Simulation summary

Task: estimate the PBEsol result for cubic trinickel silicide (Pm-3m).
Answer: electronic DOS in a window of about ±0.4 eV centered on the Fermi energy 0.632 states/eV per atom, Voigt–Reuss–Hill shear modulus 117.8 GPa, Young's modulus E in the Hill approximation 303.4 GPa, c11 351.0 GPa, c12 182.4 GPa and c44 147.3 GPa
Measurements on it find a Young's modulus of 139.3 GPa.

Task: estimate the r2SCAN result for the (010) surface of La3ScO6 (Amm2) (14.0 Å film) (remark: doubtful: the cell's symmetry or starting geometry may have kept it from a lower structure).
Answer: surface formation energy 1.56 J m-2

Q: What does HSE06 give for the (10-10) surface of YCuIn (P-62m) (6.4 Å film)?
A: The electronic DOS in a window of about ±0.2 eV centered on the Fermi energy is 0.868 states/eV per atom.

Q: What does MS-PBEl give for MnFeB2 (Amm2)?
A: The electronic DOS in a window of about ±0.2 eV centered on the Fermi energy is 0.408 states/eV per atom, the ⟨vF⟩ is 4.038 10⁵ m/s, the spin polarisation in the vicinity of the Fermi level is -10.01 % and the maximum site-projected spin moment is 2.456 μB.

Q: What does HSE06 give for zinc replacing gallium (site 2 of 3) in orthorhombic La2NiGa8 (Cmmm) (1 of 24 replaced)?
A: The electronic DOS in a window of about ±0.4 eV centered on the Fermi energy is 0.319 states/eV per atom.

Task: estimate the r²SCAN+D3(BJ)-ATM+SOC result for a nanosheet of orthorhombic YSI (Pmmn) (1L) (remark: doubtful: it includes the strain energy of another functional's geometry).
Answer: formation energy -2.22 eV atom⁻¹

Q: What does SG4 give for rhombohedral Ru2PtNiAl4 (R-3m)?
A: The electronic DOS in a window of about ±0.4 eV centered on the Fermi energy is 0.386 states/eV per atom.

Q: What does r2SCAN give for Sc2NS (P63/mmc)?
A: The electronic DOS in a window of about ±0.4 eV centered on the Fermi energy is 0.357 states/eV per atom.